Calculated properties

Within PBEsol ΔSCF on r2SCAN+rVV10 geometries, an F atom (in F5W; bonded to W; F-W 1.83 Å; one of 2 alike) of the adsorbed product of the step WF6 → WF5* + F* on Ru(0001) with a quarter monolayer of atomic oxygen adsorbed at hcp hollows in a (2×2) arrangement (coverage 0.99 per nm²) (remark: its lab check passed, but had no case like this; the product may have lower forms) is found to have a core-level F 1s binding energy (from the Fermi level, calibrated to one measured line) of 684.90 eV.
the CoCl adsorbate on the CoSi(100) slab with mixed Co–Si termination and a pre-existing adlayer of 3.4 N(CH3)2 units per nm² (1.17 nm² cell) was studied in r2SCAN+rVV10//rev-vdW-DF2 (remark: the same calculation in rev-vdW-DF2 missed its lab check on clean surfaces; the slab's lower magnetic state isn't used), where its formation energy (against Co(s), HCl(g) and H2(g)) equals -1.13 eV.
Within HSE06 ΔSCF on r2SCAN+rVV10 geometries, a surface Ge atom (bonded to 3 Ge, and to N of the adsorbate; 0.4 Å below the adsorbate-free surface's top heavy atom) beside the adsorbed product of the step SiH2(NEt2)2 → SiH2(NEt2)* + NEt2* on bare Ge(100), with buckled dimers (p(2×2)) (coverage 0.78 per nm²) (remark: its lab check passed, but had no case like this; a 3p hole stands in for the 3d one; the product may have lower forms) is found to have a core-level Ge 3d5/2 binding energy (from the vacuum level of the adsorbate-free surface, calibrated to one measured line) of 34.16 eV and a core-level Ge 3d5/2 binding-energy shift (relative to the substrate's own line) of 0.33 eV.
The reaction Si-H* + Zr(NMe2)4 → Si-NMe2* + ZrH(NMe2)3 (ligand's swap with surface hydrogen) on Si(100)-(2×1), with one H on each dimer atom (1.18 nm² cell) was studied in r2SCAN+rVV10 (remark: not checked against measurements), where its activation barrier (from the adsorbed state) equals 0.65 eV, its transition-state energy (relative to the separated reactants) equals -0.04 eV, its reverse barrier (from the adsorbed products) equals 0.58 eV and its overall barrier (largest rise from any state to a later one, desorption included) equals 1.12 eV.
Within r2SCAN on r2SCAN+rVV10 geometries, a Cl atom (bonded to Si; one of 2 alike) of intact adsorbed SiH2Cl2 on β-Si3N4(10-10) with 4.5 NH2 and 4.5 NH per nm² (coverage 0.76 per nm²) is found to have a Bader charge of Cl (ground state) of -0.80 e, a Bader charge of Cl (with the core hole, counting its charge) of 0.00 e and an adsorbate's gain of Bader electrons with the core hole (which overstates the charge transfer) of 0.14.
Within ωB97M-V/SMD//B3LYP-D4 with 12 explicit outer waters, the solution-phase reaction C2H2O4 + [Hf(C2O4)2(OH)2(H2O)]²⁻ → H2O + [Hf(C2O4)3(H2O)2]²⁻ (solvent: water) (ligand, in any protonation state: oxalate) (remark: not checked against measurements, and ωB97M-V/SMD's mean absolute error on binding constants is 2.5 log units) is found to have a log10 of the equilibrium constant at 25 °C of 13.1 and a standard Gibbs energy of reaction at 25 °C of -74.8 kJ/mol.
Interstitial H at the In core of the perfect 60° dislocation in InP in F-43m (Burgers vector 1/2⟨110⟩, line along ⟨110⟩, glide plane (111), core structure: glide set, with a 5/7 ring and a single period, one defect per 16.7 Å of line) was studied in r²SCAN (remark: not checked against measurements; includes the potential of a charged line, which depends on the cell), where its transition level above the bulk valence band (+1/-1, at the core) equals 0.57 eV.
Within harmonic transition-state theory on optB88-vdW//rev-vdW-DF2, the reaction Rh(C2H4)2(acac)* → Rh(C2H4)(acac)* + C2H4* on Rh(111) precovered with 5.7 NH per nm² (1.57 nm² cell, acac: acetylacetonate) (remark: the same calculation in rev-vdW-DF2 missed its lab check on clean surfaces' barriers; the barrier may be far too high, as the path may not begin at the reactant's lowest pose; DFT didn't follow the whole path; may be too fast, as any rise to the separated fragments isn't counted) is found to have a log10 of the forward rate constant in s⁻¹ (200 °C) of -1.2, a log10 of the forward rate constant in s⁻¹ (300 °C) of 1.2 and a log10 of the forward rate constant in s⁻¹ (400 °C) of 2.9.
Within ωB97M-V/SMD//B3LYP-D4, the aqueous-phase hydrolysis of the In-P linkage by water in the In(OH)2(H2O)-PH2 cluster representing InP (3 further explicit waters, in pure water, hydrolysis) (remark: this method missed its lab check; no saddle was found, so a constrained structure stands in for it; includes the metal's uptake of water; the metal may hold too few waters) is found to have an electronic energy of the second transition state relative to the separated reactants (In-P breaks) of -6.3 kJ/mol.
Within r²SCAN, O interstitial near the amorphous HfO2/amorphous InGaZnO4 interface (4.5 Å into the amorphous InGaZnO4 from interface 2, bonded to 2 O at charge +2, bonded to 1 In + 2 Zn at charge -2) (remark: one site in one model; not converged with the cell's size; its depth differs with its charge; the same calculation in HSE06 missed its lab check) is found to have an effective correlation energy U (charge 0) of 0.27 eV.
A Si atom (bonded to 1 H at 1.70 Å and 4 Si at 2.34 to 2.52 Å; bonded to the added H; 7.0 Å into the Si from the interface) at interstitial H (charge -1; 8.4 Å into the Si from the interface) in a stack of SiO2-covered Si(110) was studied in HSE (remark: one small model of the interface), where its intrinsic-atomic-orbital (IAO) charge of Si (ground state) equals 0.08 e.
Within HSE, the Cd_{Ga}–Mn_{Ga} complex in gallium mononitride (charge -1, spin 2, about Cs symmetry, nucleus: N with 1 Mn at 1.87 Å, 2 Ga at 1.90 Å and 1 Cd at 2.22 Å, 1.87 Å from the atom with the most spin) (remark: the sign means little, as η is near 1) is found to have a quadrupole coupling eQVzz/h of ¹⁴N of 1.29 MHz and a field-gradient asymmetry η of 0.95.
Within RPBE, an isolated Mn adatom on the bare RuAl(110) surface (remark: the same calculation in r2SCAN+rVV10 missed its lab check on barriers) is found to have a hopping diffusion barrier in the easiest direction of 0.609 eV.
the reaction Cu(Cp)* → Cu* + (Cp)* on Cu(111) was studied in r2SCAN+rVV10//rev-vdW-DF2 (remark: the same calculation in rev-vdW-DF2 missed its lab check), where its activation barrier from the adsorbed reactant equals 0.50 eV.
An N atom (bonded to 3 Ga at 1.84 Å; 2.1 Å from the defect's centre; 6.1 Å into the GaN from the interface at the N face (000-1) of GaN) at a Ga vacancy (charge -3; 6.1 Å into the GaN from the interface at the Ga face (0001) of GaN) in a stack of GaN(0001)–Al2O3 interface structure was studied in HSE (remark: one small model of the interface; the glass has partly ordered), where its intrinsic-atomic-orbital (IAO) charge of N (ground state) equals -0.92 e.
The point defect Ni_{Y} in bixbyite yttrium(III) oxide (charge -2, spin 1/2, on the Y site with 6 O at a mean 2.28 Å, about C1 symmetry, nucleus: Y with 6 O at 2.21 to 2.35 Å, 3.21 Å from the atom with the most spin) was studied in HSE (remark: hardly checked against measurements for such a metal; the isotropic part lacks core polarization), where its isotropic ⁸⁹Y hyperfine coupling a equals 2.68 MHz and its axial ⁸⁹Y hyperfine coupling b (A∥ = a + 2b) equals 0.33 MHz.
a regular Hf–O bond near the a-HfO2/a-SiO2 interface (model 2) (0.9 Å into the amorphous HfO2 from interface 1, total charge 0, reaction: among the atoms of Hf-O + H2, a step that breaks Hf-O and H-H and forms Hf-O, Hf-H, Hf-O and O-H) was studied in r2SCAN+rVV10 (remark: one path at one site in one model; may include a change elsewhere in the stack; the end differs between HSE06 and r2SCAN; not checked against measurements), where its reaction energy (final less initial state) equals 0.44 eV.
Within r2SCAN+rVV10 on rev-vdW-DF2 geometries, an ordered monolayer of the sulfonic acid C18H38O3S (R-SO3H → RSO3* + H*, R = octadecyl, H* on a surface anion) on clean AlN(10-10) surface (remark: this kind of calculation missed its lab check) is found to have a packing density with the lowest energy per molecule (out of 2.59, 3.24 and 4.32) of 3.24 molecules/nm².
An ordered monolayer of the alcohol C10H5F17O (R-OH → RO* + ½ H2, R = 1H,1H,2H,2H-perfluorodecyl) on Ta(110) (clean surface) (2.61 molecules per nm², 1 per cell) was studied in optB88-vdW on rev-vdW-DF2 geometries (remark: this kind of calculation missed its lab check; such changes were mostly too negative; noisy by about 0.05 eV), where its change in work function on coating equals -0.81 eV.
A C atom (bonded to 3 H and C) of intact adsorbed EtSH on clean Cu2O(111) (coverage 0.81 per nm²) was studied in r2SCAN+rVV10 (remark: another termination may be more stable; the surface is metastable, as it has a lower form), where its bond length C-H equals 1.09 Å, its bond length C-C equals 1.52 Å and its height above the adsorbate-free surface's top heavy atom equals 2.6 Å.
Ce-doped MgZnO2 (Pmc2₁), 6.25% Ce_Zn, 1.3×10²¹ cm⁻³ (ordered alloy, periodic array of neutral dopants, at the undoped r2SCAN lattice, no spin-orbit coupling) was studied in LAK on r2SCAN geometries (remark: not checked against measurements), where its mean energy of the majority-spin Ce d level in the conduction band (above the valence band edge) equals 6.31 eV, its bottom of the majority-spin Ce d level in the conduction band (above the valence band edge) equals 6.17 eV, its top of the majority-spin Ce d level in the conduction band (above the valence band edge) equals 6.70 eV, its filling of the majority-spin Ce d level in the conduction band equals 0.0 % and its share on Ce of the majority-spin Ce d level in the conduction band equals 53 %.
Within r²SCAN, RuSi in Pm-3m (in tension along [221], other stresses relaxed) (remark: past the first instability in r2SCAN) is found to have a transverse strain (along [1-10], at 22.5% tensile strain) of -5.9 %, a transverse strain (along [1-10], at 25% tensile strain) of -6.4 %, a transverse strain (along [1-10], at 27.5% tensile strain) of -6.8 % and a transverse strain (along [1-10], at 30% tensile strain) of -7.3 %.
an O vacancy in amorphous In-Mg oxide (In:Mg = 5:1) (mean over 11 sites with 3 In + 1 Mg around the O site) was studied in HSE (remark: a learned potential made the glass; probably too shallow; leaves out levels buried in the valence band; some of its traps are shallow in r2SCAN, and may ionise in a larger cell), where its filled Kohn-Sham defect level relative to the conduction band minimum (charge 0) equals -0.66 eV.
Within r2SCAN+rVV10 on rev-vdW-DF2 geometries, an ordered monolayer of the carboxylic acid C12H22O2 (R-COOH → RCOO* + H*, R = undec-10-enyl, H* on a surface anion) on bare rutile SnO2(110) (4.66 molecules per nm², 2 per cell) (remark: not checked against measurements; sensitive to the slab's thickness; not every molecule is bonded to the surface; protons moved, so the layer isn't quite the equation's product) is found to have a reaction energy per molecule (from the uncoated surface and the gas, negative if favourable) of -2.86 eV.
Within r2SCAN-D4//ωB97X-D3(BJ), the gas-phase dissociative ionization e⁻ + Hf(CF3)(NMe2)3 → Hf(NMe2)3 + CF3⁺ + 2 e⁻ (remark: not checked against measurements) is found to have a thermochemical threshold energy at 0 K of 12.65 eV.
Within r²SCAN, a single Cl atom inserted into amorphous W4N (in one cell, at the most stable site, with nearby atoms W 2.41, W 2.44, W 2.46, W 2.54, N 2.76, W 2.91, W 2.94 Å away) (remark: a most stable site has a host atom moved to another place, and a lower one may have been missed; a learned potential made the glass) is found to have a vibrational frequency of Cl in the fixed host (lowest of three modes) of 228 cm⁻¹, a vibrational frequency of Cl in the fixed host (middle of three modes) of 296 cm⁻¹ and a vibrational frequency of Cl in the fixed host (highest of three modes) of 335 cm⁻¹.
Within r2SCAN+rVV10, wurtzite Zn0.67Mg0.33O with 16.7% Sr on the cation sublattice (stress-free, one quasi-random Zn24Mg16Sr8O48 cell, uniform polarization reversal through the layered hexagonal structure) (remark: this method missed its lab check; real films switch at far lower fields) is found to have an intrinsic coercive field from the path's steepest slope (forward) of 11.6 MV/cm and an intrinsic coercive field from the path's steepest slope (backward) of 12.9 MV/cm.
Within PBE0-D3(BJ)//ωB97X-D3(BJ), the gas-phase protolysis Sn(N(CH3)2)4 + HCl → Sn(N(CH3)2)3Cl + HN(CH3)2 is found to have a reaction enthalpy at 298 K of -101.9 kJ/mol.
Within r²SCAN, vacancy-mediated Cr diffusion in hexagonal zirconium boride in No. 191 (on Zr's site, paired with a vacancy of Zr) is found to have a Bader charge of Cr (at the transition state) of 0.85 e, a magnetic moment of Cr (at the transition state) of 2.45 μB, a relaxation volume (at the transition state) of -2.7 Å³, a shortest Cr-B distance (at the transition state) of 2.34 Å and a shortest Cr-Zr distance (at the transition state) of 2.63 Å.
solid Os3(CO)10H2 (molecular crystal, space group P-1, 2 formula units per primitive cell) was studied in rev-vdW-DF2, where its density equals 3.614 g/cm³ and its lowest optical phonon wavenumber at Γ equals 22 cm-1.
A Ru atom (in C8H10O2Ru; bonded to 6 C, and to O of the surface) of the adsorbed product of the step Ru(dmbd)(CO)3 → Ru(dmbd)(CO)2* + CO* (dmbd = 2,3-dimethylbutadiene) on Pt(111)-(2×2)-O (θ = 1/4, fcc sites) (coverage 0.94 per nm²) was studied in RPBE ΔSCF on r2SCAN+rVV10 geometries (remark: its lab check passed, but had no case like this; the program warned about the relaxation's electronic state; its calibration, in a metal, may not carry over; the product may have lower forms; less sure for a transition metal in a compound), where its core-level Ru 3d5/2 binding energy (from the Fermi level, calibrated to one measured line) equals 280.51 eV.
A surface O atom (bonded to H and 3 Al; donating an H bond to O; 0.1 Å above the adsorbate-free surface's top heavy atom) beside reacted acetylacetone (enol) (split into C5H7O2 (on Al) and H (on O)) on clean (1-102) face of Al2O3 in the alpha phase (coverage 0.82 per nm²) was studied in r2SCAN+rVV10 (remark: other products may be lower), where its bond length O-H equals 0.97 Å, its shortest bond length O-Al equals 1.85 Å, its longest bond length O-Al equals 2.14 Å and its hydrogen-bond length from H to its acceptor (donated to O) equals 2.09 Å.